Computed values

| compound | space group | functional | alloy formation enthalpy from the P-3m1 parent compounds KLi2AcAs2 and KLi2LaAs2 [meV atom⁻¹] |
|---|---|---|---|
| K2Li4LaAcAs4 | C2/m | hybrid DFT (HSE06) | 3.018 |